Computed values

CoPt8 (I4/mmm, tetragonal), (100) surface, 12.4 Å film
functional: hybrid DFT (HSE06)
remark: doubtful: it includes the strain energy of another functional's geometry
surface energy: 2.2 J/m^2

Pt4Au (I4/m, tetragonal), (101) surface, 10.0 Å film
functional: r2SCAN+SOC
remark: doubtful: it includes the strain energy of another functional's geometry
surface energy: 1.9 J/m^2

ZnVO3 (P-1, triclinic), (001) surface, 15.0 Å film
functional: DFT (r2SCAN)
surface energy: 0.6 J/m^2

RaBe2P2 (I4/mmm, tetragonal), (100) surface, 5.6 Å film
functional: DFT (PBEsol)
surface energy: 1.0 J/m^2

In3PSb2 (P-3m1, trigonal), (11-20) surface, 6.0 Å film
functional: DFT (r2SCAN)
remark: doubtful: it includes the strain energy of another functional's geometry
surface energy: 0.6 J/m^2

MgCN2 (P6_3/mmc, hexagonal), (11-20) surface, 8.1 Å film
functional: DFT (PBEsol)
surface energy: 0.8 J/m^2

AgCu9 (P4/mmm, tetragonal), (110) surface, 5.5 Å film
functional: DFT (PBEsol)
surface energy: 1.7 J/m^2

MoAl (Fd-3m, cubic), (110) surface, 6.5 Å film
functional: DFT (PBEsol)
surface energy: 2.3 J/m^2

WPt3Cu2 (P4/mmm, tetragonal), (110) surface, 5.9 Å film
functional: MS-PBEl
remark: doubtful: it includes the strain energy of another functional's geometry
surface energy: 2.4 J/m^2

Ni2MnGa (I4/mmm, tetragonal), (100) surface, 5.6 Å film
functional: DFT (PBEsol)
surface energy: 2.1 J/m^2

CdHgS2 (Pna21), (100) surface, 3.6 Å film
functional: DFT-LDA
remark: doubtful: it includes the strain energy of another functional's geometry
surface energy: 0.4 J/m^2

AcCN2F (P2_1/m, monoclinic), (010) surface, 12.3 Å film
functional: SevenNet-0 (machine-learned potential)
surface energy: 0.5 J/m^2